Simulation summary

formula & space group & system & functional & result \\
\hline
Ba$_2$SrRuSb$_2$O$_6$ & P$\bar{3}$m1 & - & PBEsol+DMFT & theoretical band-gap energy 0.00 eV \\
YPd$_2$Sn & - & (110)-oriented slab, t ≈ 7 Å, outermost Pd atoms replaced with Ni & LDA & DOS near E$_F$ (about ±0.2 eV) 0.521 states/eV per atom \\
Cs$_2$NaFeCl$_6$ double perovskite(110) surface & - & 14.5 Å thick film & HISS & maximum atom-resolved spin moment 4.258 Bohr magnetons \\
MgIn$_2$Po$_4$ & I$\bar{4}$2m & - & r2SCAN & electron effective mass m* 0.04 m_0 \\